Relaxed structures from a DFT study of these cases:
- an S vacancy with added Cl near the interface of amorphous SiO2 on monolayer MoS2
- an S vacancy near the interface of amorphous SiO2 on monolayer MoS2

They can include metastable forms and reference structures, such as a clean host or a free molecule. Learned potentials proposed many of the starting structures, and made any amorphous part.

A periodic cell (ClH8Mo16O86S31Si41, charge -4, net moment 1 μB), relaxed in r2SCAN+rVV10:
183
Lattice="12.6898 0 0 0 10.9897 0 0 0 22.2049" pbc="T T T"
S 4.273 1.026 1.127
S 2.682 3.81 1.111
S 1.084 1.062 1.161
S 7.443 1.08 1.204
S 10.617 1.093 1.234
S 5.891 3.826 1.153
S 9.032 3.832 1.238
S 12.161 3.847 1.174
S 4.246 6.533 1.166
S 1.035 6.584 1.16
S 10.579 6.6 1.237
S 2.665 9.281 1.2
S 5.85 9.292 1.202
S 9.022 9.323 1.231
S 12.168 9.324 1.232
S 7.419 6.579 1.262
Mo 4.279 2.869 2.607
Mo 2.692 0.153 2.712
Mo 5.828 0.151 2.732
Mo 1.102 2.945 2.666
Mo 2.58 5.621 2.653
Mo 5.825 5.617 2.748
Mo 4.245 8.353 2.733
Mo 9.018 0.167 2.772
Mo 12.214 0.168 2.766
Mo 7.429 2.915 2.761
Mo 10.622 2.932 2.782
Mo 9.011 5.663 2.801
Mo 12.181 5.677 2.755
Mo 1.07 8.376 2.759
Mo 7.434 8.41 2.787
Mo 10.597 8.418 2.804
S 4.215 1.142 4.261
S 7.404 1.077 4.305
S 10.628 1.087 4.31
S 1.16 1.154 4.272
S 5.739 3.79 4.277
S 9.015 3.826 4.349
S 12.291 3.844 4.314
S 1.103 6.494 4.319
S 4.167 6.463 4.263
S 7.389 6.561 4.332
S 10.613 6.569 4.346
S 2.672 9.306 4.277
S 5.806 9.306 4.294
S 9.007 9.341 4.347
S 12.214 9.325 4.343
H 4.946 9.655 6.225
H 10.551 0.864 6.53
H 11.004 6.094 6.727
O 4.553 9.853 7.093
O 10.563 0.961 7.497
O 9.361 8.521 7.65
O 10.826 6.245 7.671
H 9.953 7.746 7.65
O 10.737 3.603 7.822
O 0.29 2.158 7.86
Cl 2.364 3.936 7.871
Si 11.397 2.157 8.169
O 6.99 9.471 8.159
Si 5.431 9.8 8.419
Si 10.681 4.966 8.665
Si 8.244 8.673 8.776
Si 1.512 2.204 9
O 3.028 1.522 9.058
O 5.327 0.207 9.231
O 9.224 5.071 9.397
O 7.727 7.247 9.36
O 4.831 8.649 9.415
O 5.355 2.755 9.679
O 6.498 4.985 9.679
O 0.872 0.735 9.78
Si 4.44 1.43 9.774
O 11.236 1.974 9.802
O 11.879 5.005 9.761
Si 7.876 5.777 9.947
O 8.784 9.464 10.084
O 1.11 3.174 10.332
Si 12.148 0.822 10.502
Si 5.425 4.117 10.514
O 11.208 10.468 10.498
O 3.981 4.806 10.588
O 1.569 5.799 10.596
Si 0.467 4.599 10.66
Si 4.401 8.627 10.949
Si 9.692 10.36 11.028
O 8.99 0.844 11.182
Si 2.996 5.818 11.331
O 3.629 7.281 11.3
O 3.394 9.837 11.339
O 4.29 1.284 11.404
O 7.945 5.722 11.575
O 5.726 8.753 11.906
O 12.417 1.118 12.099
O 5.81 3.937 12.108
O 10.398 5.635 12.073
O 9.018 3.284 12.248
Si 3.665 0.118 12.308
O 0.033 4.64 12.264
Si 8.535 1.746 12.438
Si 9.007 4.905 12.45
O 9.7 9.711 12.54
O 6.914 1.692 12.581
O 0.654 9.667 12.672
O 2.298 0.676 12.949
O 2.816 5.441 12.918
Si 11.758 5.744 12.928
O 12.364 7.245 12.881
Si 0.737 0.273 13.011
Si 5.995 2.835 13.266
Si 5.847 9.425 13.376
O 4.707 10.584 13.46
Si 0.541 8.377 13.628
O 7.314 10.015 13.632
O 9.1 0.96 13.77
Si 8.889 10.324 13.805
O 4.597 2.347 13.949
O 2.015 7.759 13.943
O 8.752 5.179 14.014
Si 2.57 6.268 14.279
O 0.267 0.498 14.541
O 11.333 5.512 14.481
O 5.62 8.298 14.505
O 6.855 3.367 14.556
O 12.573 8.916 15.032
Si 9.846 5.589 15.123
O 3.981 6.346 15.085
O 9.422 9.661 15.167
O 1.458 5.582 15.259
Si 3.993 2.433 15.456
O 2.76 3.448 15.484
O 9.348 7.049 15.602
Si 4.862 7.549 15.705
Si 0.118 10.382 15.705
O 3.466 0.998 15.964
Si 6.722 3.19 16.163
Si 1.742 4.381 16.314
O 9.866 4.489 16.302
Si 9.239 8.509 16.285
O 3.878 8.601 16.448
O 5.145 2.99 16.458
O 1.48 10.34 16.574
O 11.619 10.904 16.63
O 7.532 1.884 16.714
O 0.442 3.497 16.759
O 5.933 7.013 16.812
O 7.345 4.462 16.962
O 7.804 8.774 17.015
Si 2.55 0.413 17.163
O 10.457 8.566 17.319
Si 8.867 4.483 17.575
O 2.402 4.949 17.684
O 9.515 0.646 17.945
O 1.787 1.593 17.948
Si 6.664 8.004 17.906
Si 3.862 9.012 18.026
Si 11.098 0.397 18.076
Si 8.329 1.717 18.131
Si 0.529 2.607 18.144
O 3.488 10.578 18.178
O 9.264 5.807 18.364
O 11.881 1.764 18.457
O 9.037 3.15 18.465
O 5.412 8.852 18.522
O 12.63 7.971 18.65
O 2.726 8.113 18.731
Si 11.147 8.613 18.784
O 7.257 1.263 19.236
O 7.445 7.409 19.178
O 11.318 10.195 19.151
O 0.854 3.636 19.339
Si 2.019 4.791 19.281
Si 1.326 7.761 19.514
Si 8.883 6.761 19.619
O 1.4 6.177 19.818
O 10.094 7.853 19.758
O 3.349 4.352 20.059
H 7.442 1.273 20.181
O 1.126 8.742 20.752
O 8.725 5.799 20.865
H 3.281 4.192 21.02
H 1.739 8.842 21.505
H 8.286 6.076 21.696

A periodic cell (ClH8Mo16O86S31Si41, charge -3), relaxed in r2SCAN+rVV10:
183
Lattice="12.6898 0 0 0 10.9897 0 0 0 22.2049" pbc="T T T"
S 2.527 2.641 1.407
S 12.047 2.631 1.438
S 0.951 5.398 1.421
S 4.149 5.409 1.396
S 0.918 10.85 1.421
S 8.861 2.654 1.481
S 7.283 5.358 1.496
S 10.474 5.378 1.495
S 5.712 8.147 1.464
S 8.871 8.134 1.503
S 12.024 8.122 1.478
S 2.536 8.154 1.47
S 7.276 10.9 1.505
S 10.45 10.885 1.484
S 4.109 0.018 1.591
S 5.597 2.583 1.594
Mo 0.988 1.658 2.917
Mo 2.606 4.473 2.901
Mo 10.466 1.741 3.018
Mo 5.669 4.49 3.037
Mo 12.092 4.456 3.009
Mo 0.946 7.209 3.005
Mo 4.129 7.211 3.003
Mo 7.278 7.203 3.038
Mo 10.469 7.214 3.045
Mo 2.485 9.979 3.026
Mo 8.864 9.973 3.047
Mo 12.051 9.957 3.023
Mo 7.316 1.732 3.063
Mo 8.885 4.468 3.052
Mo 5.719 9.937 3.051
Mo 3.868 1.881 3.227
S 12.154 2.612 4.534
S 1.032 5.326 4.527
S 8.905 2.649 4.617
S 5.702 2.657 4.626
S 4.083 5.36 4.578
S 7.274 5.379 4.598
S 10.511 5.374 4.582
S 2.527 8.126 4.558
S 5.692 8.101 4.595
S 8.866 8.124 4.593
S 12.07 8.123 4.591
S 0.955 10.914 4.591
S 4.102 10.877 4.593
S 7.277 10.888 4.605
S 10.473 10.891 4.566
Cl 2.832 2.466 5.602
H 10.969 0.978 6.471
H 4.285 10.044 6.524
H 10.996 6.403 6.701
O 10.988 1.234 7.407
O 4.476 9.585 7.37
H 10.129 8.305 7.634
O 10.842 3.937 7.703
O 10.887 6.59 7.652
O 9.633 9.13 7.764
O 0.54 2.747 7.925
Si 11.601 2.554 8.047
O 7.109 9.887 8.013
Si 5.555 10.119 8.409
Si 10.724 5.278 8.593
Si 8.349 9.12 8.712
O 5.293 0.687 8.807
O 3.05 2.166 8.931
Si 1.482 2.366 9.184
O 7.945 7.615 9.172
O 9.264 5.328 9.313
Si 4.521 1.878 9.537
O 5.449 3.191 9.48
O 6.537 5.473 9.54
O 11.355 2.316 9.675
O 11.906 5.242 9.716
O 0.881 0.956 9.797
Si 7.969 6.163 9.822
O 5.382 9.23 9.761
O 8.659 9.892 10.115
O 1.239 3.53 10.327
Si 5.466 4.56 10.317
O 3.979 5.178 10.332
O 11.15 10.785 10.448
Si 12.088 1.112 10.457
O 1.568 6.119 10.472
Si 0.487 4.924 10.648
O 3.591 7.687 10.88
Si 4.481 8.99 11.043
Si 9.636 10.749 11.022
O 9.065 1.289 11.143
O 4.384 1.629 11.149
Si 3.039 6.216 11.114
O 3.446 10.209 11.302
O 8.034 6.126 11.454
O 5.809 4.404 11.912
O 12.389 1.491 12.019
O 10.49 6.077 12.005
Si 3.717 0.569 12.151
O 9.114 3.724 12.21
O 0.084 5.009 12.248
O 5.483 8.857 12.327
O 6.956 2.188 12.45
Si 8.581 2.201 12.383
Si 9.092 5.352 12.377
O 0.738 10.098 12.537
O 9.665 10.137 12.541
O 2.328 1.187 12.695
O 2.988 5.933 12.729
O 12.517 7.636 12.767
Si 0.8 0.7 12.89
Si 11.838 6.172 12.885
Si 6.025 3.341 13.097
O 4.727 0.14 13.357
Si 0.667 8.8 13.492
Si 5.762 9.892 13.54
O 7.273 10.431 13.577
O 9.065 1.399 13.732
O 4.633 2.825 13.762
O 2.175 8.241 13.765
Si 8.84 10.766 13.792
O 8.837 5.651 13.939
Si 2.732 6.749 14.1
O 0.404 0.91 14.436
O 6.856 3.946 14.366
O 11.39 6.02 14.441
O 4.142 6.848 14.912
O 5.519 9.123 14.93
O 0.004 9.318 14.896
O 1.597 6.061 15.054
Si 9.893 6.086 15.077
O 9.37 10.142 15.17
Si 4.053 2.887 15.281
O 2.804 3.879 15.304
O 9.348 7.533 15.545
Si 0.254 10.773 15.587
O 3.568 1.437 15.789
Si 4.822 7.989 15.838
Si 6.765 3.711 15.969
Si 1.823 4.857 16.125
O 5.195 3.465 16.28
O 9.918 5.034 16.3
Si 9.252 8.97 16.276
O 7.6 2.388 16.428
O 1.639 10.716 16.41
O 11.774 0.292 16.532
O 0.512 3.999 16.582
O 3.666 8.706 16.71
O 7.376 4.954 16.816
O 5.949 7.431 16.876
Si 2.654 0.844 16.987
O 7.843 9.202 17.067
O 10.519 9.008 17.254
Si 8.857 4.954 17.526
O 2.499 5.424 17.487
O 9.597 1.142 17.601
O 1.83 2.021 17.71
Si 11.155 0.881 17.898
Si 8.363 2.14 17.856
Si 0.607 3.069 17.94
Si 6.683 8.443 17.944
O 3.602 0.069 18.029
Si 3.841 9.458 18.143
O 11.938 2.257 18.253
O 8.982 3.566 18.335
O 9.186 6.208 18.449
O 5.439 9.344 18.52
O 12.671 8.56 18.692
Si 11.157 9.137 18.742
H 6.786 0.862 18.897
O 7.361 1.623 18.998
O 1.003 4.058 19.149
Si 2.115 5.261 19.082
O 2.72 8.821 19.099
O 11.265 10.739 19.053
O 7.439 7.87 19.237
O 1.429 6.609 19.615
Si 1.287 8.218 19.628
Si 8.897 7.251 19.66
O 10.098 8.364 19.695
O 3.48 4.906 19.845
H 3.545 4.927 20.809
O 8.808 6.429 21.011
O 0.923 8.85 21.041
H 1.487 8.713 21.824
H 8.84 6.874 21.875

A periodic cell (ClH8Mo16O86S31Si41, charge -3), relaxed in r2SCAN+rVV10:
183
Lattice="12.6898 0 0 0 10.9897 0 0 0 22.2049" pbc="T T T"
S 2.483 2.705 1.306
S 5.705 2.739 1.31
S 4.062 10.904 1.315
S 8.847 2.739 1.406
S 7.221 5.46 1.427
S 2.447 8.219 1.444
S 5.651 8.18 1.388
S 8.827 8.194 1.445
S 11.977 8.196 1.446
S 7.247 10.953 1.384
S 10.412 10.963 1.445
S 0.851 0.081 1.508
S 12.044 2.694 1.508
S 0.924 5.44 1.502
S 3.936 5.411 1.48
S 10.437 5.45 1.471
Mo 4.097 1.79 2.751
Mo 7.236 1.812 2.927
Mo 5.631 4.517 2.94
Mo 5.641 10.036 2.917
Mo 10.363 1.8 2.997
Mo 8.805 4.548 2.994
Mo 11.999 4.549 3.043
Mo 0.872 7.33 3.016
Mo 4.061 7.323 2.966
Mo 7.219 7.288 2.981
Mo 10.412 7.292 3.018
Mo 8.805 10.042 2.974
Mo 11.962 10.009 3.007
Mo 2.486 10.078 2.954
Mo 1.043 1.97 3.078
Mo 2.38 4.325 3.071
S 4.055 0.068 4.439
S 5.568 2.684 4.449
S 0.897 0.015 4.535
S 8.772 2.718 4.544
S 4.016 5.437 4.504
S 7.184 5.446 4.526
S 5.632 8.233 4.519
S 8.791 8.212 4.542
S 2.489 8.255 4.525
S 7.197 10.972 4.49
S 10.383 10.957 4.532
S 11.954 2.709 4.591
S 0.872 5.504 4.609
S 10.392 5.46 4.572
S 11.985 8.209 4.598
Cl 2.267 2.853 5.218
H 10.929 0.965 6.481
H 4.919 9.105 6.487
H 11.025 6.387 6.698
O 10.979 1.207 7.419
O 4.624 9.429 7.354
O 10.846 3.915 7.719
O 10.916 6.569 7.651
H 10.176 8.233 7.668
O 9.677 9.059 7.794
O 0.541 2.714 7.923
Si 11.601 2.528 8.052
O 7.191 9.901 8.052
Si 5.623 10.085 8.408
Si 10.743 5.263 8.596
O 5.23 0.65 8.68
Si 8.398 9.074 8.745
O 3.057 2.18 8.878
Si 1.492 2.36 9.182
O 7.911 7.579 9.169
O 9.28 5.322 9.312
Si 4.514 1.821 9.496
O 5.479 3.111 9.505
O 6.548 5.406 9.551
O 11.372 2.292 9.683
O 11.931 5.239 9.715
O 0.913 0.95 9.814
Si 7.968 6.128 9.825
O 5.447 9.334 9.84
O 8.729 9.803 10.164
O 1.257 3.527 10.319
Si 5.488 4.484 10.339
O 3.986 5.067 10.358
Si 12.117 1.099 10.473
O 1.61 6.11 10.463
O 11.192 10.763 10.47
Si 0.515 4.926 10.643
O 3.726 7.596 10.782
O 4.359 1.498 11.087
Si 3.087 6.173 11.101
Si 4.521 8.94 11.067
Si 9.683 10.704 11.055
O 9.08 1.235 11.153
O 3.412 10.085 11.368
O 8.042 6.097 11.455
O 5.843 4.352 11.934
O 12.415 1.492 12.031
O 10.499 6.026 12.001
Si 3.712 0.482 12.147
O 9.104 3.684 12.203
O 0.117 5.012 12.242
O 6.957 2.128 12.445
Si 8.583 2.156 12.386
Si 9.095 5.312 12.376
O 5.491 8.78 12.368
O 0.719 10.084 12.547
O 9.722 10.113 12.58
O 2.346 1.138 12.704
O 3.021 5.948 12.721
O 12.499 7.628 12.771
Si 0.81 0.682 12.906
Si 11.844 6.152 12.882
Si 6.047 3.283 13.119
O 4.759 0.1 13.337
Si 0.655 8.787 13.502
Si 5.786 9.849 13.552
O 7.301 10.38 13.553
O 9.066 1.37 13.744
O 4.641 2.79 13.77
O 2.164 8.227 13.765
Si 8.857 10.735 13.81
O 8.841 5.618 13.935
Si 2.745 6.745 14.102
O 6.895 3.852 14.392
O 11.396 5.991 14.435
O 0.418 0.898 14.451
O 4.152 6.851 14.915
O 0 9.308 14.909
O 5.547 9.114 14.959
O 1.616 6.039 15.052
Si 9.898 6.062 15.07
O 9.359 10.125 15.201
Si 4.059 2.851 15.291
O 2.829 3.867 15.324
O 9.359 7.512 15.531
Si 0.244 10.764 15.603
O 3.554 1.402 15.785
Si 4.834 7.98 15.858
Si 6.779 3.652 16.002
Si 1.841 4.846 16.137
O 5.205 3.417 16.291
O 9.925 5.008 16.289
Si 9.249 8.936 16.291
O 11.743 0.29 16.521
O 7.605 2.345 16.511
O 1.611 10.711 16.451
O 0.53 3.983 16.59
O 3.67 8.701 16.714
O 7.383 4.916 16.822
O 5.949 7.407 16.898
Si 2.656 0.825 17.006
O 7.85 9.151 17.092
O 10.525 8.979 17.258
Si 8.87 4.948 17.52
O 2.498 5.428 17.503
O 9.609 1.131 17.701
O 1.862 2.024 17.728
Si 11.176 0.86 17.92
Si 8.383 2.141 17.932
O 3.6 0.046 18.043
Si 0.628 3.057 17.952
Si 6.678 8.421 17.978
Si 3.843 9.439 18.159
O 11.97 2.231 18.266
O 9.021 3.581 18.361
O 9.19 6.232 18.402
O 5.423 9.29 18.556
O 12.671 8.497 18.675
Si 11.17 9.103 18.742
O 7.311 1.585 18.991
Si 2.12 5.254 19.101
O 2.714 8.797 19.102
O 11.316 10.701 19.055
O 1.004 4.054 19.16
O 7.437 7.846 19.273
Si 1.283 8.202 19.633
O 1.443 6.595 19.665
Si 8.906 7.234 19.651
O 10.102 8.351 19.704
H 7.465 1.605 19.939
O 3.485 4.884 19.86
H 3.53 4.894 20.826
O 8.854 6.349 20.966
O 0.888 8.885 21.016
H 8.885 6.753 21.847
H 1.441 8.779 21.812

A periodic cell (ClH8Mo16O86S31Si41, charge -3), relaxed in r2SCAN+rVV10:
183
Lattice="12.6898 0 0 0 10.9897 0 0 0 22.2049" pbc="T T T"
S 3.939 5.573 1.299
S 0.714 0.098 1.447
S 3.935 0.137 1.494
S 7.107 0.095 1.486
S 10.271 0.078 1.512
S 5.502 2.81 1.502
S 8.68 2.849 1.511
S 11.861 2.825 1.516
S 7.08 5.54 1.538
S 0.793 5.561 1.514
S 10.313 5.58 1.513
S 5.494 8.341 1.513
S 8.686 8.311 1.5
S 11.866 8.315 1.508
S 2.4 8.373 1.549
S 2.315 2.851 1.567
Mo 5.357 4.67 3.042
Mo 2.542 4.754 3.027
Mo 3.95 7.229 3.037
Mo 0.708 1.831 3.061
Mo 3.93 1.922 3.083
Mo 7.109 1.901 3.063
Mo 10.263 1.921 3.059
Mo 11.862 4.647 3.076
Mo 8.734 4.677 3.074
Mo 0.773 7.416 3.05
Mo 7.093 7.408 3.05
Mo 10.286 7.408 3.067
Mo 5.519 10.219 3.05
Mo 8.663 10.151 3.055
Mo 11.886 10.15 3.06
Mo 2.301 10.287 3.05
S 3.94 0.102 4.622
S 7.103 0.086 4.625
S 10.268 0.07 4.59
S 5.529 2.833 4.628
S 8.682 2.837 4.619
S 11.857 2.815 4.611
S 0.821 5.57 4.58
S 7.055 5.552 4.581
S 10.309 5.597 4.641
S 5.48 8.332 4.561
S 8.669 8.312 4.609
S 11.887 8.316 4.618
S 2.396 8.36 4.558
S 0.73 0.068 4.685
Cl 2.351 2.802 4.838
S 3.956 5.571 4.775
H 10.885 0.915 6.509
H 4.918 8.962 6.571
H 10.903 6.344 6.666
O 11.007 1.174 7.439
O 4.661 9.291 7.454
O 10.947 6.54 7.629
O 10.9 3.891 7.703
H 10.244 8.209 7.663
O 9.739 9.031 7.787
O 0.59 2.671 7.873
Si 11.645 2.5 8.036
O 7.241 9.853 8.044
Si 5.68 10.031 8.43
O 5.266 0.603 8.63
Si 10.79 5.24 8.581
Si 8.457 9.036 8.734
O 3.103 2.152 8.819
Si 1.542 2.336 9.141
O 7.978 7.54 9.166
O 9.333 5.27 9.31
Si 4.555 1.777 9.446
O 5.526 3.063 9.462
O 6.603 5.366 9.515
O 11.444 2.285 9.674
O 11.99 5.235 9.686
O 0.97 0.932 9.791
Si 8.022 6.083 9.811
O 5.559 9.363 9.912
O 8.79 9.772 10.149
O 1.316 3.516 10.264
Si 5.534 4.442 10.285
O 4.032 5.026 10.302
O 1.671 6.098 10.438
Si 12.177 1.082 10.458
O 11.25 10.747 10.457
Si 0.575 4.913 10.608
O 3.825 7.555 10.728
O 4.379 1.449 11.036
Si 9.74 10.676 11.038
O 9.136 1.205 11.138
Si 3.158 6.145 11.054
Si 4.59 8.902 11.081
O 8.083 6.047 11.444
O 3.456 10.026 11.376
O 5.881 4.309 11.88
O 12.48 1.472 12.016
O 10.546 5.981 11.984
Si 3.76 0.442 12.121
O 9.154 3.644 12.203
O 0.176 4.984 12.209
O 7.005 2.09 12.421
Si 8.631 2.118 12.372
Si 9.142 5.272 12.367
O 5.516 8.716 12.412
O 0.758 10.051 12.524
O 9.771 10.08 12.563
O 2.401 1.093 12.701
O 3.103 5.922 12.678
O 12.539 7.593 12.741
Si 0.861 0.646 12.893
Si 11.895 6.113 12.858
Si 6.09 3.254 13.072
O 4.831 0.084 13.297
Si 0.701 8.747 13.47
Si 5.824 9.816 13.562
O 7.352 10.312 13.572
O 9.103 1.328 13.731
O 4.69 2.754 13.726
O 2.212 8.188 13.723
Si 8.909 10.692 13.8
O 8.898 5.586 13.928
Si 2.802 6.71 14.059
O 6.927 3.859 14.335
O 0.453 0.853 14.437
O 11.453 5.951 14.416
O 4.197 6.828 14.892
O 0.055 9.255 14.885
O 1.67 5.99 14.995
O 5.536 9.13 14.988
Si 9.959 6.029 15.061
Si 4.112 2.819 15.245
O 9.435 10.09 15.187
O 2.856 3.801 15.263
O 9.42 7.48 15.521
Si 0.314 10.706 15.582
O 3.642 1.365 15.76
Si 6.824 3.649 15.943
Si 4.856 7.949 15.855
Si 1.887 4.795 16.079
O 5.25 3.414 16.24
O 9.983 4.986 16.291
Si 9.31 8.904 16.279
O 7.648 2.329 16.423
O 1.712 10.647 16.381
O 11.846 0.213 16.545
O 0.572 3.945 16.545
O 3.689 8.618 16.749
O 7.434 4.901 16.776
O 5.992 7.378 16.876
Si 2.721 0.782 16.958
O 7.895 9.131 17.062
O 10.567 8.938 17.269
O 2.568 5.366 17.436
Si 8.908 4.91 17.506
O 9.666 1.11 17.574
O 1.892 1.965 17.664
Si 8.424 2.093 17.846
Si 11.215 0.828 17.895
Si 0.674 3.016 17.906
Si 6.728 8.39 17.945
O 3.661 0.016 18.012
O 12.01 2.201 18.236
Si 3.882 9.405 18.163
O 9.029 3.526 18.321
O 9.22 6.175 18.422
O 5.485 9.292 18.52
O 0.027 8.53 18.712
Si 11.196 9.086 18.76
H 6.861 0.805 18.897
O 7.438 1.564 18.996
Si 2.185 5.219 19.036
O 1.083 4.006 19.108
O 2.76 8.809 19.143
O 11.288 10.693 19.059
O 7.479 7.827 19.245
O 1.485 6.563 19.556
Si 1.331 8.169 19.647
Si 8.933 7.195 19.657
O 10.139 8.302 19.709
O 3.548 4.884 19.811
H 3.612 4.974 20.775
O 8.83 6.326 20.977
O 0.946 8.738 21.078
H 8.756 6.709 21.863
H 1.497 8.609 21.882

A periodic cell (ClH8Mo16O86S31Si41, charge -3), relaxed in r2SCAN+rVV10:
183
Lattice="12.6898 0 0 0 10.9897 0 0 0 22.2049" pbc="T T T"
S 3.326 0.748 1.169
S 0.13 0.765 1.24
S 6.525 0.754 1.208
S 1.715 3.532 1.224
S 4.929 8.938 1.2
S 9.669 0.764 1.279
S 4.861 3.469 1.255
S 8.058 3.51 1.27
S 11.218 3.544 1.26
S 3.31 6.226 1.269
S 6.473 6.218 1.284
S 0.153 6.289 1.3
S 9.662 6.269 1.332
S 8.09 9.005 1.291
S 11.259 9.015 1.314
S 1.744 9.051 1.317
Mo 4.908 10.788 2.66
Mo 1.758 0.01 2.79
Mo 3.188 2.51 2.756
Mo 0.125 2.612 2.788
Mo 6.468 2.552 2.799
Mo 9.648 2.604 2.828
Mo 1.726 5.327 2.837
Mo 4.879 5.299 2.824
Mo 8.053 5.327 2.849
Mo 11.258 5.356 2.847
Mo 3.359 8.08 2.801
Mo 6.485 8.067 2.813
Mo 8.069 10.839 2.82
Mo 11.26 10.859 2.843
Mo 0.161 8.118 2.859
Mo 9.665 8.108 2.865
S 6.379 0.723 4.326
S 4.807 3.385 4.33
S 1.816 9.133 4.345
S 4.883 9.067 4.335
S 0.198 0.831 4.383
S 9.647 0.778 4.39
S 1.714 3.428 4.386
S 8.033 3.481 4.38
S 11.246 3.518 4.37
S 6.453 6.235 4.394
S 0.163 6.268 4.415
S 3.319 6.251 4.377
S 9.652 6.256 4.405
S 8.046 9.013 4.388
S 11.268 9.033 4.42
H 3.337 0.048 6.949
O 4.322 10.87 6.914
H 11.89 1.433 6.989
H 11.28 7.276 6.963
O 11.137 2.019 7.21
Cl 1.395 0.377 7.38
H 9.731 8.949 7.548
O 9.145 9.721 7.566
O 10.696 7.309 7.732
O 10.665 4.633 7.755
O 6.686 10.515 8.03
Si 11.506 3.291 8.104
O 0.43 3.578 8.08
Si 5.125 10.869 8.279
Si 10.535 5.977 8.651
Si 7.976 9.785 8.655
O 5.038 1.311 9.068
O 2.883 2.932 9.069
O 7.602 8.305 9.217
Si 1.315 3.081 9.343
O 9.052 6.08 9.316
O 4.584 9.755 9.354
O 6.32 6.09 9.618
Si 4.299 2.547 9.745
O 11.134 3.009 9.7
O 5.279 3.822 9.704
O 11.715 5.919 9.778
Si 7.723 6.853 9.852
O 0.674 1.719 9.993
O 8.432 10.614 9.978
O 10.889 0.516 10.461
Si 11.842 1.823 10.542
O 1.058 4.246 10.491
Si 5.268 5.226 10.482
O 3.789 5.866 10.464
O 1.378 6.838 10.546
Si 0.292 5.642 10.738
Si 4.158 9.726 10.885
Si 9.351 0.45 10.969
O 8.749 1.967 11.123
O 3.445 8.341 11.223
O 4.082 2.318 11.343
Si 2.825 6.878 11.26
O 3.114 10.903 11.288
O 7.791 6.833 11.479
O 5.469 9.891 11.858
O 10.222 6.691 12.036
O 12.061 2.155 12.131
O 5.598 5.097 12.089
Si 3.389 1.188 12.25
O 8.806 4.384 12.211
O 12.545 5.739 12.323
Si 8.297 2.855 12.396
Si 8.807 6.007 12.401
O 6.676 2.833 12.536
O 9.322 10.776 12.466
O 0.427 10.756 12.647
O 2.018 1.815 12.824
O 2.655 6.494 12.842
Si 11.541 6.843 12.946
O 12.137 8.341 12.851
Si 0.48 1.359 12.997
Si 5.772 3.977 13.242
Si 5.551 10.526 13.35
O 4.387 0.674 13.436
Si 0.339 9.454 13.593
O 6.996 0.162 13.65
O 8.848 2.043 13.714
Si 8.584 0.426 13.766
O 4.37 3.467 13.896
O 1.815 8.817 13.851
O 8.517 6.306 13.952
Si 2.356 7.321 14.2
O 0.079 1.574 14.541
O 6.622 4.505 14.534
O 11.073 6.65 14.488
O 5.32 9.375 14.451
O 3.738 7.394 15.049
O 12.394 9.979 15.008
O 1.207 6.641 15.143
Si 9.572 6.704 15.105
O 9.159 10.745 15.106
Si 3.762 3.526 15.405
O 2.519 4.528 15.434
O 9.045 8.146 15.602
Si 12.616 0.451 15.693
Si 4.597 8.615 15.668
O 3.244 2.081 15.897
Si 6.479 4.296 16.139
Si 1.487 5.469 16.235
O 9.587 5.596 16.276
Si 8.943 9.622 16.25
O 4.902 4.082 16.419
O 3.606 9.642 16.433
O 1.286 0.416 16.556
O 11.417 0.955 16.609
O 7.298 2.979 16.646
O 0.2 4.577 16.7
O 5.692 8.09 16.754
O 7.089 5.551 16.975
O 7.501 9.912 16.955
Si 2.35 1.501 17.115
O 10.141 9.678 17.306
Si 8.617 5.56 17.573
O 2.128 6.081 17.595
O 9.298 1.732 17.85
O 1.577 2.686 17.883
Si 6.402 9.088 17.851
Si 10.874 1.477 18.033
Si 3.603 10.091 18.002
O 3.296 0.685 18.127
Si 8.097 2.779 18.056
Si 0.312 3.687 18.083
O 11.669 2.84 18.409
O 8.794 4.207 18.431
O 9.04 6.838 18.422
O 12.364 9.086 18.547
O 5.144 9.893 18.504
O 2.436 9.25 18.73
Si 10.879 9.711 18.745
O 11.053 0.299 19.132
O 7.021 2.284 19.142
O 7.221 8.486 19.09
Si 1.772 5.917 19.194
O 0.656 4.718 19.275
Si 1.022 8.861 19.461
Si 8.631 7.863 19.615
O 9.873 8.921 19.748
O 1.105 7.272 19.755
O 3.139 5.553 19.952
H 7.211 2.246 20.084
O 0.761 9.776 20.741
H 3.208 5.66 20.912
O 8.288 7.085 20.951
H 8.93 6.845 21.644
H 1.197 9.587 21.598
